First-principles data

amorphous InGaZnO₄, O atom (neighbours Ga at 1.85 Å (which has 4 O), Ga at 1.89 Å (4 O), Zn at 1.93 Å (4 O)), defect-free, quenched sample 5 | LAK ΔSCF on r2SCAN geometries (remark: not checked against measurements; a learned potential made the glass) | O 1s core-level shift (CLS) from the mean O binding energy in the pristine film 0.69 eV